DFT results

In2AlP2As in I-4m2 / GFN1-xTB (tight binding) (remark: without LO-TO splitting) / maximum zone-center phonon frequency (no LO-TO splitting): 364 1/cm